Calculated properties

When COH bound to the Si-terminated (210) face of HfSi (unit cell with b < c < a) is calculated with RPBE//rev-vdW-DF2 (remark: the same calculation in rev-vdW-DF2 missed its lab check), the formation energy (against CH4(g), H2O(g) and H2(g)) is 2.54 eV. We ran HISS on V_O with added N near the a-Al$_2$O$_3$/a-InGaZn$_4$O$_7$ interface (in the amorphous Al$_2$O$_3$, 0.2 Å away from interface 1) (remark: one site in one model; includes a wider rearrangement of the stack; not checked against measurements) and found that its binding energy (positive if bound) relative to a free N atom (charge 0 before and after) is 5.08 eV. When an O atom (bonded to 2 In and 1 Ga; 3.57 Å from the defect) at an O vacancy (charge +2; the missing O was bonded to 1 In, 1 Ga and 1 Zn; nearest metals Zn at 2.7 Å, Zn at 2.7 Å, Ga at 2.8 Å, In at 3.1 Å and Ga at 3.6 Å) in amorphous In-Ga-Zn oxide (In:Ga:Zn = 2:1:2) is calculated with r2SCAN (remark: not checked against measurements; a learned potential made the glass; includes a lasting rearrangement of the glass; without the cell's charged background, about 0.2 eV higher per unit of positive charge; with the core hole its sign may differ), the initial-state O 1s binding-energy shift (relative to its element's mean in the defect-free film) is 0.46 eV and the initial-state O 1s binding-energy shift (relative to the same atom without the defect) is 0.05 eV. When the second intermediate in the aqueous cleavage of the Si-Si bond of SiF-Si at a corner of a ten-atom cage cut from silicon and capped with H, as on a (111) face (a cluster model of silicon) by acid hydrolysis with H3O⁺ (3 further explicit waters, etchant at 1 mol/L, associative path; at this point: with the bond broken and a new group on the center) is calculated with ωB97M-V/SMD//B3LYP-D4, the intrinsic atomic orbital charge on the central Si is 1.13 e, the intrinsic atomic orbital charge on the leaving Si is -0.21 e and the Si-O Wiberg bond order (new bond) is 0.73. We ran r2SCAN on Zr$_\text{Nb}$ in NbC [No. 225] (remark: not checked against measurements) and found that its solution energy (against bulk Zr and bulk Nb) is -0.78 eV. We ran r²SCAN+rVV10 on a C atom (in C2H5; bonded to 2 H and C, and to Si of the surface) of reacted ZnEt2 (split into C2H5Zn (on Ge and O) and C2H5 (on Si)) on Si$_{0.5}$Ge$_{0.5}$(100) with every Si–Ge dimer saturated by OH (on Si) and H (on Ge), adjacent dimers in a row oppositely oriented (at a coverage of 0.82/nm²) (remark: one random arrangement of the alloy; other products may be lower) and found that its shortest bond length C-H is 1.09 Å, its longest bond length C-H is 1.10 Å, its bond length C-C is 1.53 Å, its bond length C-Si (to the surface) is 1.87 Å and its height above the adsorbate-free surface's top heavy atom is -0.3 Å. We ran r²SCAN on r²SCAN+rVV10 geometries on the reaction Ge-Ge + H2S → Ge-SH + H-Ge of one molecule with one Ge-Ge bond in GeSe (amorphous) (at one representative 2.72 Å bond, attacked Ge coordinated to 2 Se and 1 Ge, leaving Ge coordinated to 2 Se and 2 Ge at 114°, 115° and 127° to that bond) (remark: not checked against measurements; a learned potential made the glass; other bonds change too; includes a lasting rearrangement of the glass) and found that its energy of the molecule beside the bond before it reacts (relative to the free gas and the empty glass) is 1.26 eV. We ran HSE06 (partly with r²SCAN force constants) + T-matrix and Boltzmann transport on Si$_\text{Zn}$ in zinc-blende ZnTe (zero net charge, vacancy-interstitial-type complex with silicon off-center, concentration 1x10^20 cm^-3) (remark: the same calculation in r2SCAN missed its lab check) and found that its lattice thermal conductivity at 300 K (free paths limited by boundaries to 20 nm) is 2.18 W/(m K), its lattice thermal conductivity at 300 K (free paths limited by boundaries to 100 nm) is 3.93 W/(m K) and its lattice thermal conductivity at 300 K (free paths limited by boundaries to 1000 nm) is 7.14 W/(m K). When cyclo[C(CH2)CHCHCHCH] adsorbed on Hf/N-terminated HfN(100) is calculated with RPBE//rev-vdW-DF2 (remark: the same calculation in rev-vdW-DF2 missed its lab check), the adsorption energy (negative if bound) is -1.99 eV and the formation energy (against CH4(g) and H2(g)) is 6.44 eV. When the gas-phase reaction of MoBr$_4$ with CH$_4$ giving the oxidative-addition product MoH(CH$_3$)Br$_4$ is calculated with PBE0-D3(BJ) on a saddle from the learned potential OrbMol-v2 (remark: not checked against measurements; DFT didn't confirm this saddle), the transition-state electronic energy relative to the separated reactants (triplet path) is 326.8 kJ/mol. We ran ωB97X-D3(BJ) on TaBr$_5$ + PH$_3$ → Ta(PH$_2$)Br$_4$ + HBr (gas-phase protonolysis) and found that its Ta-P distance (new bond in the first product) is 2.46 Å, its Ta-P Mayer bond order (new bond in the first product) is 1.21, its Hirshfeld charge on the Ta in the first product is 0.43 e, its H-Br distance (new bond in the second product) is 1.42 Å and its H-Br Mayer bond order (new bond in the second product) is 0.99. We ran r²SCAN+rVV10 on an isolated Zn adatom on H-terminated Si(100)-(2×1) (one H per dimer atom) (no chemical reaction with the support) (remark: this method missed its lab check) and found that its binding energy against the free atom (positive if bound) is 0.27 eV. When lithium in place of an nickel atom in amorphous Ni$_{50}$Zr$_{50}$ (arithmetic mean over sites) is calculated with r2SCAN (remark: a learned potential made the glass), the Bader charge of Li is 0.80 e, the Bader volume of Li is 3.1 Å³, the magnetic moment of Li is 0 μB and the distance from Li to its nearest atom is 2.47 Å. We ran BEEF-vdW on rescaled rev-vdW-DF2 geometries on H in place of one Zr atom 1.1 Å below the Si-terminated ZrSi2(021) surface (axes c < a < b, H sits at the side of the vacancy, whose formation is included) (remark: the same calculation in rev-vdW-DF2 missed its lab check on pure metals; metastable, as the impurity lies lower away from the site) and found that its substitution energy (H taken from gaseous ½ H2, Zr returned to solid Zr) is 4.08 eV and its segregation energy (from the like site 4.6 Å deep, negative if this site is favored) is -0.57 eV. When the reaction Si2H6(g) → SiH3* + SiH3* (dissociative adsorption) at the two atoms of one dimer (bare Ge and bare Ge) on otherwise H-covered Ge0.875Sn0.125(001)-2×1, strained to the lattice of Ge (−1.9%) (2.56 nm² cell) is calculated with HSE06-D3(BJ)//r²SCAN+rVV10 (remark: r2SCAN+rVV10 missed its lab check on barriers; one random arrangement of the alloy), the activation barrier (from the adsorbed state) is 0.33 eV, the transition-state energy (relative to the separated reactants) is -0.28 eV, the reverse barrier is 1.93 eV and the overall barrier (largest rise from any state to a later one) is 0.33 eV. We ran r2SCAN on the (H$_\text{i}$–V$_\text{N}$) defect complex in β-Si$_3$N$_4$ [No. 176] (N sublattice position coordinated by 3 Si atoms, mean separation 1.74 Å, total spin magnetization 0 μB (charge state 0), 1 μB (charge state -1), metastable state of the 0 defect) (remark: one charge is never the lowest (negative U); from an extrapolated curve; such barriers missed their lab check, and real ones can be far lower) and found that its classical capture barrier from the configuration-coordinate curves (electron capture at charge 0) is 0.06 eV. We ran harmonic transition-state theory on rev-vdW-DF2 on the reaction C2H2* → CHC* + H* on Al/Ir-terminated IrAl(110) precovered with 15.6 Al per nm² (1.02 nm² cell) (remark: this method missed its lab check on clean surfaces' barriers) and found that its log10 of the forward rate constant in s⁻¹ (200 °C) is -3.9, its log10 of the forward rate constant in s⁻¹ (300 °C) is -0.9, its log10 of the forward rate constant in s⁻¹ (400 °C) is 1.2, its log10 of the backward rate constant in s⁻¹ (300 °C, per site at unit coverages) is 5.7 and its log10 of the reaction probability per collision from the gas (300 °C) is -0.1. We ran r²SCAN with HSE06 band edges on Re$_\text{Ga}$ in luzonite Ga$_{0.75}$Al$_{0.25}$As [No. 215] (ordered phase of the alloy) (remark: spin-orbit coupling matters here, and is left out; less sure for a partly filled d or f shell) and found that its transition level above valence band (+1/0) is 0.47 eV and its transition level below conduction band (+1/0) is 1.20 eV. We ran r²SCAN on HSE06 geometries on the (N$_\text{i}$–Si$_\text{Hf}$) defect complex in monoclinic HfO$_2$ (charge +2, spin 1/2, about C1 symmetry, nucleus: Si with 4 O at 1.64 to 1.85 Å and 1 N at 1.78 Å, part of the defect, 1.78 Å from the atom with the most spin) and found that its net spin on the atom (in its Voronoi cell) is 0.003 electrons. When the reaction Cu(hfac)(cod)(g) + AlH3(N(CH3)3)(g) → Cu(s) + AlH2(hfac)(g) + cod(g) + N(CH3)3(g) + 1/2 H2(g) (cod: 1,5-cyclooctadiene, hfac: hexafluoroacetylacetonate) is calculated with ωB97M(2) with measured sublimation enthalpies (remark: the same calculation in ωB97M-V missed its lab check), the reaction enthalpy at 298 K is -0.54 eV. When the (Si$_\text{Al}$–Si$_\text{Al}$) defect complex in alpha-Al$_2$O$_3$ [No. 167] (charge -1, spin 1/2, about C3 symmetry, nucleus: O with 4 Al at 1.87 to 1.98 Å, 2.69 Å from the atom with the most spin, mean of 3 alike) is calculated with r²SCAN on HSE06 geometries (remark: this charge is never the stable one; in a test radical the isotropic part was over 25% off the all-electron value), the isotropic ¹⁷O hyperfine coupling a is -58.1 MHz and the axial ¹⁷O hyperfine coupling b (A∥ = a + 2b) is -7.95 MHz. We ran r2SCAN on an SnS-type monolayer of GeS (in a form that is relaxed from a start with the two planes slid opposite ways, and the metals close together between the chalcogens, on the polar form's lattice) (remark: not checked against measurements) and found that its energy relative to the polar form is 75.28 meV per 4-atom cell. When a Zn atom (bonded to 5 O; to 4 O without the defect; 2.64 Å from the defect) at interstitial H (charge -1; as a hydroxyl; nearest metals Zn at 2.3 Å, Zn at 2.4 Å, Ga at 2.6 Å, Zn at 2.6 Å and In at 3.0 Å) in amorphous In-Ga-Zn oxide (In:Ga:Zn = 1:3:6) is calculated with r2SCAN (remark: not checked against measurements; a learned potential made the glass; metals trap two of the electrons, and in HSE06 such forms are almost never as stable as charge +1; includes a lasting rearrangement of the glass; without the cell's charged background, about 0.2 eV higher per unit of positive charge; with the core hole its sign may differ), the initial-state Zn 1s binding-energy shift (relative to its element's mean in the defect-free film) is -0.45 eV and the initial-state Zn 1s binding-energy shift (relative to the same atom without the defect) is -0.48 eV. We ran DD-r²SCAN + one-dimensional multiphonon theory with HSE06 coupling on Rh$_\text{Ga}$ in zinc-blende GaP (spin-polarized, total moment 3 μB at charge state -1 and 2 μB at charge state -2) (remark: from an extrapolated curve; such values missed their lab check badly, and real capture can be far faster) and found that its direct multiphonon capture cross-section at 300 K (electron capture at charge -1) is 2.3e-18 cm².